DFT results

Crystal, System, Theory, Remark, Result
"dehydrated a-SiO2 (1.4 free OH nm⁻², strained and exposed Si)", "reaction [C2H6N]* + Ru(tmm)(CO)3 → [C2H6N]Ru(tmm)(CO)2* + CO (Ru(tmm)(CO)3 = tricarbonyl(trimethylenemethane)ruthenium) at a full inhibitor layer of (dimethylamino)trimethylsilane (bound by SiMe3(NMe2) → SiC3H9* + C2H6N*; 0.7 per nm²), cell footprint 1.45 nm²", rev-vdW-DF2//r2SCAN+rVV10, not checked against measurements; one patch of a glass that a learned potential made; the slab has a lower form, "reaction energy from the separated reactants to the adsorbed products 1.33 eV; overall reaction energy, separated reactants to separated products 1.49 eV"
aminated m-HfO2(001) with 3.8 bridging NH2/nm² and 3.8 bridging OH/nm², "reaction C6H6N* + H* → aniline at a full inhibitor layer of aniline (bound by aniline + NH2* → C6H6N* + NH3; 3.8 per nm²), cell footprint 1.06 nm²", transition-state theory on r2SCAN+rVV10, this method missed its lab check on layers' densities and losses; the slab has a lower form, "Arrhenius activation energy Ea,f of the forward step, T = 250 °C 0.76 eV; log10 of the forward-reaction A-factor (in 1/s) at 250 °C 13.4; log10(kf/s⁻¹) at 250 °C 6.1; lg(k_rev/s⁻¹), T = 250 °C 6.3; Arrhenius desorption energy E_des of the gaseous product, T = 250 °C 1.59 eV; base-10 logarithm of the Arrhenius A factor for release of the gaseous product from the surface, in s⁻¹, at 250 °C 18.0"